DFT results

We ran PET-OMat-S (machine-learned potential) on Zn3V [P63/mmc] (remark: without LO-TO splitting) and found that its highest optical phonon frequency at Γ is 281 cm⁻¹. When GeSiCSn [P3m1] is calculated with DFT-HSE06, the enthalpy of formation is 0.4 eV/atom. We ran DFT-HSE06 on RuIrMn2Y2Ge4 [C222] and found that its enthalpy of formation is -0.7 eV/atom. When SrB2S4 [Cccm] is calculated with PET-OMAD-S+D3(BJ) (machine-learned potential), the shear modulus (VRH average) is 30.20 GPa, the VRH-averaged elastic modulus E is 75.51 GPa, the Poisson's ratio (Voigt–Reuss–Hill average) is 0.250, the longitudinal acoustic velocity (polycrystalline average) is 5.398 km s⁻¹, the aggregate shear-wave velocity VS is 3.117 km s⁻¹ and the ΘD (elastic) is 392.2 K. When Rb2P3N3 [Fmmm] is calculated with DFT (LDA) (remark: doubtful: it relaxed to a cell whose proportions differ from the given one's by over 8%), the enthalpy of formation is 0.0 eV/atom. When Co2Ru2YLaB4 [C222] (+1.5% uniaxial strain along [100]) is calculated with DFT-HSE06, the lowest optical phonon frequency at Γ (imaginary shown as negative) is 111.0 cm⁻¹. We ran HSE03 on NbHfGe2 [Imm2] (on the lattice of HfMoGe2) and found that its average DOS within approximately ±0.2 eV of the Fermi level is 0.721 states/eV per atom and its Fermi-surface average of vF is 2.487 10⁵ m/s. We ran MACE-MPA-0+D3(BJ) (machine-learned potential) on RuLaBa2O6 [P-1] (+1% biaxial strain in the (100) plane, other dimensions held) (remark: not the ground state) and found that its lowest optical phonon frequency at Γ (imaginary shown as negative) is 47.24 cm⁻¹. We ran DFT (LDA) on YSc2Ba [P4/mmm] (remark: doubtful: it includes the strain energy of another functional's geometry) and found that its enthalpy of formation is 0.3 eV/atom. When TaZrTi2N4 [Pmm2] is calculated with DFT-PBEsol, the enthalpy of formation is -1.7 eV/atom. When HfScN2 [P63/mmc] is calculated with DFT-PBEsol, the lowest optical phonon frequency at Γ (imaginary shown as negative) is 79.63 cm⁻¹, the ρph(300 K) in the ab plane is 20.79 μΩ·cm, the c-axis ρe-ph at 300 K is 10.63 μΩ·cm, the electron-phonon coupling strength λ is 0.386 and the electronic mean free path at T = 300 K is 8.571 nm. When Sn2VS3Se3 [R3] (+2.4% biaxial strain in the (0001) plane) is calculated with HSE06+D3(BJ), the theoretical band gap is 0.0 eV.